First-principles data

With PBEsol, we obtain for the point defect H(O) (4-fold site) in NaLiNb2O6 (R3, rhombohedral) (on 1 of 24 sublattice sites) a substitution energy E_sub of 4.46 eV.
With LDA, we obtain for the point defect P(S) (4-fold site) in Co9S8 (I4/mmm, tetragonal) (on 1 of 16 sublattice sites) (remark: doubtful: it includes the strain energy of another functional's geometry) a substitution energy E_sub of 0.74 eV.
With PBEsol, we obtain for S substituting for Se in NiSe2 (Pa-3) (1 in 16) a substitution energy E_sub of 0.04 eV.
Calculations on Na substituting for Li in LiAgIn2Te4 (I-4) (1 in 4) with PBE+D3 (remark: doubtful: it includes the strain energy of another functional's geometry) yield a substitution energy E_sub of 0.36 eV.
With SevenNet-l3i5 (machine-learned potential), we obtain for the point defect Hf(Ti) in TiNbSi4 (F222, orthorhombic) (on 1 of 6 sublattice sites) a substitution energy E_sub of 0.08 eV.
Calculations on the point defect Cl(S) (next to 1 Ge and 2 Sn) in SnGeS3Se (C2/m, monoclinic) (on 1 of 12 sublattice sites) with MACE-MPA-0 (machine-learned potential) yield a substitution energy E_sub of -1.00 eV.
With PBE, we obtain for the point defect N(O) (site 4 of 4) in Ba2SrHf3O9 (Cmmm, orthorhombic) (on 1 of 18 sublattice sites) a substitution energy E_sub of 5.38 eV.
Calculations on the point defect Lu(Ta) in TaNbSSe3 (P3m1, trigonal) (on 1 of 4 sublattice sites) with vdW-DF-cx (remark: doubtful: it includes the strain energy of another functional's geometry) yield a substitution energy E_sub of -0.72 eV.
Calculations on the point defect Si(As) (6-fold site) in a sheet of As2Te3 (on 1 of 12 sublattice sites) with PBE+rVV10L (remark: doubtful: it includes the strain energy of another functional's geometry) yield a substitution energy E_sub of 0.23 eV.
Calculations on As substituting for S (next to 1 Hg and 3 Mg) in MgHgS2 (R3m) (1 in 14) with LDA (remark: doubtful: it includes the strain energy of another functional's geometry) yield a substitution energy E_sub of 3.17 eV.
With PET-OMat-S (machine-learned potential), we obtain for the point defect Mn(Si) in Ge2Si (Cm, monoclinic) (on 1 of 10 sublattice sites) a substitution energy E_sub of 1.70 eV.
Calculations on the point defect Te(Br) in Th2N2BrCl (P21/m, monoclinic) (on 1 of 4 sublattice sites) with PBEsol yield a substitution energy E_sub of 2.81 eV.
Calculations on the point defect P(Se) (site 2 of 4) in 4Hc-TaSe2 (on 1 of 24 sublattice sites) with PBE+D3(BJ) yield a substitution energy E_sub of 1.20 eV.
With r2SCAN+D3(BJ)-ATM, we obtain for the point defect P(Ge) (site 3 of 3) in SnSi4C2Ge3 (Cm, monoclinic) (on 1 of 9 sublattice sites) (remark: doubtful: it includes the strain energy of another functional's geometry) a substitution energy E_sub of -0.19 eV.
Calculations on Ge substituting for Sb in GaAlSbBi (R3m) (1 in 7) with rev-vdW-DF2 (remark: doubtful: it includes the strain energy of another functional's geometry) yield a substitution energy E_sub of 0.51 eV.
With PBEsol, we obtain for the point defect Ti(Hf) (next to 6 C) in Hf4C3N (Pm-3m, cubic) (on 1 of 16 sublattice sites) (remark: doubtful: it includes the strain energy of another functional's geometry) a substitution energy E_sub of 0.44 eV.